Calculated properties

tetragonal Be2Cu3H (I-4m2) / r2SCAN / formation enthalpy: 0.03 eV per atom
tetragonal AcPbTe (I4/mmm) / r2SCAN / formation enthalpy: -1.23 eV per atom
orthorhombic Ru3VB8 (Pmm2) / r2SCAN / formation enthalpy: -0.37 eV per atom
trigonal Li6NS (P-3m1) / r2SCAN / formation enthalpy: -0.64 eV per atom
rhombohedral Nb2AgLiO6 (R3) / r2SCAN+rVV10 / formation enthalpy: -2.45 eV per atom
Ca2(CO3)F2 (Pbcn) / r2SCAN / formation enthalpy: -3.10 eV per atom
orthorhombic CuYOS (Cmme) / r2SCAN+D4 / formation enthalpy: -2.25 eV per atom
tetragonal FeZr4P (P4/mcc), non-spin-polarized / r2SCAN / formation enthalpy: -0.49 eV per atom
orthorhombic IrVGe (Pnma) / r2SCAN / formation enthalpy: -0.47 eV per atom
Na5LiBi2 (Pmm2) / r2SCAN+rVV10 / formation enthalpy: -0.47 eV per atom
LaPdGe (Pnma) / r2SCAN / formation enthalpy: -0.97 eV per atom
monoclinic Pd2RbAs2 (C2/m) / r2SCAN+rVV10 / formation enthalpy: -0.52 eV per atom
trigonal Tc3Ta2Zr (P-3m1) / r2SCAN / formation enthalpy: -0.52 eV per atom
triclinic ZnP2S3 (P-1) / r2SCAN+rVV10 / formation enthalpy: -0.42 eV per atom
wollastonite (CaSiO3) (P-1) / HSE06 / formation enthalpy: -3.14 eV per atom [expt.: formation enthalpy -1635 kJ/mol (triclinic)]
Hf2Pr2O7 pyrochlore / r2SCAN / formation enthalpy: -3.81 eV per atom